beta-Ga2O3, P(O) center, on the O site with 4 Ga neighbours at a mean 2.01 Å, net spin 0 μB at charge +5 and 1 μB at charge +4 / DD-r²SCAN (remark: it has rearranged away from the named sites; the same atoms are lower as another defect; one charge is never the lowest (negative U); an unsure charge correction; the carrier changes its orbital on the way; the host also self-traps holes; from an extrapolated curve; such barriers missed their lab check, and real ones can be far lower) / Marcus capture barrier (hole capture at charge +4) 0.17 eV
Zr(NMe2)4 adsorbed on hydroxylated monoclinic HfO2(001), with 7.6 bridging OH per nm², coverage 0.95 per nm², reacted: ZrC8H26N4 (with H2 from the surface, on O) / HSE06-D3//r²SCAN+rVV10 (remark: not checked against measurements; other products may be lower) / reactive adsorption energy from the gas (negative if exothermic) -3.13 eV
3C-SiC, In(C) center, charge +1, 2 unpaired electrons, no free-carrier scattering, 1e20 defects/cm³ / r²SCAN + T-matrix and Boltzmann transport (remark: this method missed its lab check on dopants that give free carriers; the defect's scattering is probably a little low; leaves out scattering by the defect's spin or reorientation; rough, as its electronic state depends on the k-points) / mean phonon-defect scattering rate from the force-constant change alone (2 THz) 1.2 ns⁻¹ / mean phonon-defect scattering rate from the force-constant change alone (3 THz) 9.4 ns⁻¹ / mean phonon-defect scattering rate from the force-constant change alone (4 THz) 65 ns⁻¹ / mean phonon-defect scattering rate from the force-constant change alone (6 THz) 330 ns⁻¹ / mean phonon-defect scattering rate from the force-constant change alone (8 THz) 240 ns⁻¹ / mean phonon-defect scattering rate from the force-constant change alone (12 THz) 140 ns⁻¹
initially bare tetragonal SrTiO3(001), TiO2-ended, after adsorbing 9.9 HF per nm², removal of one surface atom as TiF4(g), 1.21 nm² cell / HSE06//r²SCAN+rVV10 (remark: not checked against measurements; a rebuilt layer, which a real surface needn't reach; an upper bound) / removal energy (at the easiest site found, with any ligands taken from the surface) 3.72 eV
ZnSnO3 in the amorphous state, reaction Zn-O + H2O → Zn-OH + H-O of one molecule with one Zn-O bond, at one 2.06 Å bond picked as typical, with the attacked Zn bonded to 5 O, and the leaving O to 2 Sn and 2 Zn at angles of 104°, 109° and 110° to the bond / transition-state theory on r²SCAN+rVV10 (remark: not checked against measurements; a learned potential made the glass; other bonds change too; the search is unsure in glasses with a metal; the highest of 2 saddles; the H passes by way of another atom; the energy may include a settling of the glass; a higher saddle may lie on the way; no tunnelling or back reaction) / log10 of the rate per bond in s⁻¹ (in equilibrium with the gas at 1 bar, 400 °C) -5.2 / log10 of the rate per bond in s⁻¹ (in equilibrium with the gas at 1 bar, 900 °C) -0.9
reaction Hf(N(CH3)2)3(NH2)(Cp)* → Hf(N(CH3)2)2(NH2)(Cp)* + N(CH3)2* on Hf/N-terminated HfN(100) / optB88-vdW//rev-vdW-DF2 (remark: this method puts whole depositions too far uphill) / reaction energy (each species adsorbed separately) -0.57 eV
amorphous In-Zn oxide (In:Zn = 1:1), In atom (neighbours O at 2.12, 2.43 and 2.45 Å; H at 1.76 Å; nearest metal Zn at 3.09 Å; 1.69 Å from the defect) with the most spin in its sphere at an O vacancy with one H 2.7 Å away (charge 0; as H on metal; the missing O was bonded to 2 In and 1 Zn; the metals nearest to the vacant site are In at 1.7 Å, Zn at 2.1 Å, In at 2.2 Å, In at 3.1 Å and Zn at 3.7 Å) / LAK on r²SCAN geometries (remark: a learned potential made the glass; this form is never the stable one in HSE06) / net s spin on the atom (in its PAW sphere) 0.078 electrons / net p spin on the atom (in its PAW sphere) 0.136 electrons / net d spin on the atom (in its PAW sphere) 0.000 electrons
reaction AlH3(N(CH3)3)* → AlH3* + N(CH3)3* on Rh(111) precovered with 1.3 hfac per nm², 1.57 nm² cell, hfac: hexafluoroacetylacetonate / r²SCAN+rVV10//rev-vdW-DF2 (remark: the same calculation in rev-vdW-DF2 missed its lab check on clean surfaces' barriers; the clean surface was searched harder than the layer; only an estimate, as no saddle converged; the slab's lower magnetic state isn't used; the clean surface's value is doubtful; the clean surface's cell may differ in width) / energy of the transition state less that on the clean surface, both relative to the gas 0.77 eV
α-quartz SiO2, (Mg(Si) + V(O)) complex, net spin 1 μB at charge -1 and 0 μB at charge -2, in a metastable form at charge -2 / HISS (remark: such barriers missed their lab check, and real ones can be far lower) / classical capture barrier from the configuration-coordinate curves (electron capture at charge -1) 0.09 eV / Marcus capture barrier (electron capture at charge -1) 0.12 eV / Marcus capture barrier (hole capture at charge -2) 2.40 eV
yttrium-doped AlN, hexagonal BN-like polymorph with planarity enforced, 33.3% cation-site doping, clamped to the wurtzite phase's (0001) plane at -2% biaxial strain, one quasi-random Al32Y16N48 cell / HSE06 on r²SCAN+rVV10 geometries (remark: this method missed its lab check) / theoretical band gap (counting any defect levels) 3.13 eV
Ni2Si (space group Pnma), S migration by the interstitial mechanism, at the highest saddle for diffusion within the (001) plane, S next to 4 Ni and 2 Si, host Si displaced off the lattice sites / DFT (r2SCAN) / Bader charge of S -0.99 e / Bader volume of S 13.5 Å³
[V(H2PO4)(OH)(H2O)4]⁺ in aqueous solution, octahedral, triplet, ligand bound by 1 phosphoryl O, protonated at phosphoryl O ×2; ligand, in any protonation state: phosphate / B3LYP-D4/C-PCM with 12 explicit outer waters / mean bond length from V to the ligand's phosphoryl O 1.974 Å / mean bond length from V to hydroxide 1.891 Å / mean bond length from V to water 2.090 Å / number of hydrogen bonds donated to the outer waters 10 / number of hydrogen bonds accepted from the outer waters 6
Si-O bond cleavage in Si(OH)3-OH by HF2⁻ in aqueous solution, 4 further explicit waters, etchant at 1 mol/L, associative path / DLPNO-CCSD(T)/CBS//B3LYP-D4 plus ωB97M-V/SMD solvation (remark: this method missed its lab check; the change with temperature is unreliable) / log10 of the Eyring rate per bond in s⁻¹ (80 °C, 1 mol/L of etchant) 2.9
conversion of [Cu(H2PO4)2(H2O)3] to [Cu(H2PO4)3(H2O)2]⁻ in water by uptake of one H2PO4⁻ anion and loss of H2O, ligand, in any protonation state: phosphate / PBE0-D3(BJ)/SMD//B3LYP-D4 with 12 explicit outer waters (remark: the same calculation in ωB97M-V/SMD missed its lab check; the method's mean absolute error on like measurements is 3.3 log units; a species may have a lower form) / log10 of the binding constant at 25 °C 2.5
SiH3SiH2SiH2–H bond-breaking step Si3H8* → SiH3SiH2SiH2* + H* on Si-terminated t-MoSi2(112) with 2.4 (CH3)3CN nm⁻² preadsorbed, 1.65 nm² cell / harmonic transition-state theory on r²SCAN+rVV10//rev-vdW-DF2 (remark: the same calculation in rev-vdW-DF2 missed its lab check on clean surfaces' barriers) / log10 of the forward rate constant in s⁻¹ (200 °C) 2.2 / log10 of the forward rate constant in s⁻¹ (300 °C) 3.7 / log10 of the forward rate constant in s⁻¹ (400 °C) 4.8 / log10 of the backward rate constant in s⁻¹ (300 °C, per site at unit coverages) -3.2 / log10 of the reaction probability per collision from the gas (300 °C, if the layer doesn't block it) -9.8
lone Al ad-atom on W(211) / transition-state theory on PBEsol (remark: the same calculation in r2SCAN+rVV10 missed its lab check on barriers; the prefactor is assumed, and may be tenfold off) / rate per path of exchange with a surface atom (25 °C) 2.6e-26 s⁻¹ / rate per path of exchange with a surface atom (100 °C) 1.2e-18 s⁻¹ / rate per path of exchange with a surface atom (250 °C) 7.2e-10 s⁻¹ / rate per path of exchange with a surface atom (400 °C) 5.1e-05 s⁻¹
otherwise H-covered Si(110), reaction SiH4(g) → SiH3* + H* (dissociative adsorption) at two top atoms that face each other across a trough (bare Si and bare Si), 1.25 nm² cell / r²SCAN+rVV10 / zero-point correction to the activation barrier (from the adsorbed state) -0.05 eV / zero-point correction to the transition-state energy (relative to the separated reactants) -0.03 eV / zero-point correction to the adsorption energy before reaction 0.02 eV / zero-point correction to the reaction energy (from the separated reactants to the product) 0.06 eV
amorphous In-Zn-O with In:Zn = 2:1, Zn atom (bonded to 4 O at 1.89 to 2.00 Å), defect-free, quenched sample 7 / LAK on r²SCAN geometries (remark: such values missed their lab check; a learned potential made the glass) / quadrupole coupling C_Q of ⁶⁷Zn 21.7 MHz
initially bare Al(100), after adsorbing 0.8 N per nm², 1.27 nm² cell / r²SCAN+rVV10 (remark: a rebuilt layer, which a real surface needn't reach; this method missed its lab check on level shifts) / work function 4.40 eV / change in work function from the unmodified surface -0.02 eV
gas-phase dissociative electron attachment e⁻ + PdF(hfac) → Pd(hfac)⁻ + F, hfac: hexafluoroacetylacetonato / PBE0-D3(BJ)//ωB97X-D3(BJ) (remark: not checked against measurements) / thermochemical threshold energy at 0 K 1.42 eV
Si/C co-substituted zinc-blende AlN with cation-site Si and anion-site C fractions of 4.17% and 4.17% respectively, stress-free, one quasi-random Al46Si2C2N46 cell / r²SCAN+rVV10 (remark: not checked against measurements) / energy relative to the wurtzite phase 46.8 meV per formula unit
fluorinated anatase TiO2(101), with 5.2 terminal F and 5.2 bridging F per nm², after adsorbing 1.7 HF per nm², 1.16 nm² cell / HSE06//r²SCAN+rVV10 (remark: a rebuilt layer, which a real surface needn't reach) / highest occupied level of the slab's upper half (relative to vacuum) -9.57 eV / lowest unoccupied level of the slab's upper half (relative to vacuum) -5.63 eV
amorphous In-Ga-O with In:Ga = 2:1, O atom (neighbours Ga at 1.97 Å (which has 4 O), In at 2.17 Å (5 O), In at 2.22 Å (6 O), In at 2.24 Å (5 O); 2.65 Å from the defect) at an O vacancy (charge 0; the missing O was bonded to 4 In; nearest metals In at 1.8 Å, In at 1.9 Å, In at 2.4 Å, In at 2.5 Å and Ga at 3.5 Å) / HSE06 ΔSCF on r²SCAN geometries (remark: not checked against measurements; a learned potential made the glass) / core-level O 1s binding-energy shift (relative to its element's mean in the defect-free film) 0.71 eV
γ-InSe in space group R3m with As on 6.25% of its Se sites, N(As) = 1.1×10²¹ cm⁻³, bulk layered crystal, periodic array of neutral dopants, site beside 3 In (in its layer's lower half, along z), at the undoped r2SCAN+rVV10 lattice, a competing form, moved to the site beside 3 In (in its layer's upper half, along z), site symmetry 3m / r²SCAN+rVV10 (remark: not checked against measurements) / energy relative to the preferred form with site symmetry 3m 0.00 eV / mean nearest-neighbor distance of As 2.583 Å / displacement of As from the lattice site 0.09 Å